DFT results

NbRh2Au (Pmmn) was studied in r2SCAN, where its N(EF) including spin-orbit coupling equals 0.60 per eV per atom.

Within r2SCAN, Hf2TaZn6 (P6/mmm) is found to have a N(EF) including spin-orbit coupling of 0.55 per eV per atom and an atomization energy per atom with SOC of 3.33 eV per atom.

Within r2SCAN, UPt2Si2 (P4/nmm) is found to have a N(EF) including spin-orbit coupling of 0.52 per eV per atom.

Within r2SCAN, PdPtCuIn (I-4m2) is found to have a N(EF) including spin-orbit coupling of 0.24 per eV per atom.

Within r2SCAN, Cu3Au12In (P4/mmm) is found to have a N(EF) including spin-orbit coupling of 0.32 per eV per atom.

ScIrAs (P-62m) was studied in r2SCAN, where its N(EF) including spin-orbit coupling equals 0.49 per eV per atom.

Within r2SCAN, ScPt2In2 (Pmmn) is found to have a N(EF) including spin-orbit coupling of 0.44 per eV per atom.

Within r2SCAN, ordered Ta0.5Nb0.5Zn2 (F-43m) is found to have a N(EF) including spin-orbit coupling of 0.38 per eV per atom and an atomization energy per atom with SOC of 3.49 eV per atom.

Within r2SCAN, Cu3Au3Al2 (Immm) is found to have a N(EF) including spin-orbit coupling of 0.29 per eV per atom.

Within r2SCAN, Sr3IrGe3 (Cmcm) is found to have a N(EF) including spin-orbit coupling of 0.45 per eV per atom.

Sc2HfIn (P21/m) was studied in r2SCAN, where its N(EF) including spin-orbit coupling equals 0.55 per eV per atom.

Ti3Au2In (P4/mmm) was studied in r2SCAN, where its N(EF) including spin-orbit coupling equals 0.69 per eV per atom.

V3Pt5 (P4/mmm) was studied in r2SCAN, where its N(EF) including spin-orbit coupling equals 0.70 per eV per atom and its atomization energy per atom with SOC equals 5.53 eV per atom.

MoPt6Zn (P4/mmm) was studied in r2SCAN, where its N(EF) including spin-orbit coupling equals 0.49 per eV per atom.

Within r²SCAN+rVV10, RbSrSnSe3 (Cmcm) is found to have a N(EF) including spin-orbit coupling of 0.08 per eV per atom.

Within r²SCAN+rVV10, BiSn5Te4 (I4/mmm) is found to have a N(EF) including spin-orbit coupling of 0.20 per eV per atom.

Within r2SCAN, SrPd2Sn2 (C2/m) is found to have a N(EF) including spin-orbit coupling of 0.38 per eV per atom.

Within r2SCAN, AuBe5-type UNi5 is found to have a N(EF) including spin-orbit coupling of 0.70 per eV per atom.

LiTmSn (P6_3mc) was studied in r2SCAN, where its N(EF) including spin-orbit coupling equals 0.18 per eV per atom.

NiInBi (F-43m) was studied in r2SCAN, where its N(EF) including spin-orbit coupling equals 0.42 per eV per atom.

Within r²SCAN+rVV10, Fr2YbInI6 (Fm-3m) is found to have a N(EF) including spin-orbit coupling of 0.80 per eV per atom.

PtTlH4 (C2/c) was studied in r2SCAN, where its N(EF) including spin-orbit coupling equals 0.04 per eV per atom.

Within r2SCAN, Pt7AlSn2 (I4/mmm) is found to have a N(EF) including spin-orbit coupling of 0.50 per eV per atom.

Pa2C2S (C2/c) was studied in r2SCAN, where its N(EF) including spin-orbit coupling equals 0.53 per eV per atom.